First-principles data

Crystal, Symmetry, System, Method, Remark, Ionization energy [eV]
SnGeSTe, Pm, "sheet, 2 layers", r2SCAN+rVV10, doubtful, 5.08